Calculated properties

Crystal, Space group, Theory, Remark, Electronic density of states near the Fermi level (within about 0.4 eV) [states/eV per atom]
TiCr3C2N2, C2/m, DFT (PBEsol), doubtful: it relaxed to a cell whose proportions differ from the given one's by over 8%, 0.480